First-principles data

An ordered monolayer of the phosphonic acid C2H7O3P (R-PO(OH)2 → RPO3H* + ½ H2, R = ethyl) on pristine RuAl(110) (3.99 × 10¹⁴ molecules/cm², 1 per cell) was studied in rev-vdW-DF2 (remark: r2SCAN+rVV10's magnetism here may be an artefact), where its mean molecule–substrate bond count equals 2 per molecule, its bond length between the molecule's anchoring O atom and the substrate Al equals 1.89 angstrom and its bond length between the molecule's anchoring O atom and the substrate Ru equals 2.20 angstrom. An added Sb atom (bonded to 3 Si at 2.57 to 2.63 Å; 0.3 Å into the Si from the interface) at a Si dangling bond (backed by three Si, a model of the Pb1 centre) with Sb in place of the Si (charge 0; 0.3 Å into the Si from the interface) in a stack of SiO$_{2}$/Si(001) interface was studied in PBEsol ΔSCF on HSE06 geometries (remark: atoms' shifts narrowly missed their lab check; one small model of the interface), where its difference of the Sb 3d binding energy from that of gaseous SbH3 (the solid's counted from the valence band maximum of Si, and the gas's from the vacuum level) equals -7.66 eV. Within ωB97M-V/SMD//B3LYP-D4, the aqueous cleavage of the Ge-Si bond of Ge(OH)-Si at a corner of a ten-atom cage cut from silicon and capped with H, as on a (111) face, with Si elsewhere (a cluster model of SiGe) by HF2⁻ (3 further explicit waters, etchant at 1 mol/L, direct path with no adduct) (remark: this method missed its lab check) is found to have a Gibbs energy change ΔG for forming the prereaction complex from the separated reactants at 25 °C of 20.6 kJ mol⁻¹, a ΔG(TS) vs. isolated reactants at 25 °C (Ge–F formation, Ge–Si scission, 2 H transfers) of 145.1 kJ mol⁻¹ and a relative Gibbs energy of the post-reaction complex (25 °C, separated reactants as zero) of 17.7 kJ mol⁻¹. a lone rhodium adatom on a hexagonal BN monolayer was studied in HSE06//r²SCAN+rVV10 (remark: the same calculation in r2SCAN+rVV10 missed its lab check on barriers), where its ΔE$_{hop}$, easy direction equals 0.039 eV. A C atom (bonded to H and C, and to 2 Ir of the surface) of intact adsorbed C2H2 on Ir(111) with a quarter monolayer of O adsorbed at fcc hollows in a (2×2) pattern (surface concentration Γ = 0.98 nm⁻²) was studied in r²SCAN on r²SCAN+rVV10 geometries (remark: a bond of the surface opens), where its initial-state Bader charge of C (no core hole) equals -0.27 e, its Bader charge on core-ionised C, counting the hole's positive charge equals -1.10 e and its increase in the adsorbate's Bader electron population with the core hole (an overestimate of the charge transfer) equals 0.95. The Ti–S complex (Ti$_\text{Al}$–S$_\text{N}$) in wurtzite aluminium nitride (charge +1, spin 1/2, about Cs symmetry, nucleus: N with 3 Al at 1.88 to 1.91 Å and 1 Ti at 1.91 Å, 1.91 Å from the atom with the most spin) was studied in HSE06, where its p-projected spin magnetization within the atom's PAW sphere equals -0.018 electrons. a shorted capacitor of polar (Pca21) Hf0.5Zr0.5O2 (001) between Mo(110) electrodes (8 cation planes thick, ordered alloy, bcc Mo strained to fit the film, single domain, polarization counted from cubic fluorite, with Sn in place of all the outermost cations at its top interface, polarized away from the top interface) was studied in LDA on r²SCAN+rVV10 geometries (remark: not checked against measurements; an interface reacted), where its top-interface CBO shift from the stoichiometric-interface value equals 0.82 eV. Within CCSD(T)//PBE0-D3(BJ), the gas-phase reaction GeCl3(O2CH) → GeCl3 + O2CH (remark: not checked against measurements; a large T1 diagnostic; the program warned about an electronic state) is found to have a bond dissociation enthalpy at 298 K of 385.3 kJ mol⁻¹.